Calculated properties

intermetallic Hf3Sc3Mn2Ru4 [I4/mmm, tetragonal] by vdW-DF2 (remark: doubtful: it includes the strain energy of another functional's geometry) => enthalpy of formation -0.48 eV atom⁻¹
PdPt3Se8 (palladium platinum selenide) [R-3, rhombohedral] by MACE-MPA-0 (machine-learned potential) => enthalpy of formation -0.24 eV atom⁻¹
CdZn2Se2Te [P3m1, trigonal] by SCAN+rVV10 (remark: doubtful: it includes the strain energy of another functional's geometry) => enthalpy of formation -0.60 eV atom⁻¹
BeCdSn2P4 (beryllium cadmium tin phosphide) [I-4, tetragonal] by PET-OMat-S+D3(BJ) (machine-learned potential) => enthalpy of formation -0.13 eV atom⁻¹
intermetallic Ba2IrZn6 [P-3m1, trigonal] by BLYP (remark: doubtful: it includes the strain energy of another functional's geometry) => enthalpy of formation -0.29 eV atom⁻¹
ordered BeSn0.5Si0.5As2 [I-4, tetragonal] by PET-MAD-S 1.6 (machine-learned potential) => enthalpy of formation -0.26 eV atom⁻¹
monoclinic V6C5 [C2/m, monoclinic] by PBEsol => enthalpy of formation -0.65 eV atom⁻¹
LaZrCu [Cmcm] by r2SCAN => enthalpy of formation -0.04 eV atom⁻¹
Sr2TiSnO6 (strontium titanium tin oxide) [Fm-3m, cubic] by WC => enthalpy of formation -2.86 eV atom⁻¹
KTl2AgH4 (potassium thallium silver hydride) [Imm2, orthorhombic] by r2SCAN => enthalpy of formation 0.12 eV atom⁻¹
WAlN2 (tungsten aluminum nitride) [P3m1, trigonal] by r2SCAN => enthalpy of formation -0.83 eV atom⁻¹
Fr2Se3 [Cmc21] by HSE06 => enthalpy of formation -0.86 eV atom⁻¹